Simulation summary

1. Ba₂TmInSe₅ (Cmc2₁, orthorhombic), absolute temperature 300 K: r2SCAN+rVV10 phonon frequency at which cumulative κ_lat reaches 50% of the total 35 cm^-1, phonon frequency at which cumulative κ_lat reaches 90% of the total 89 cm^-1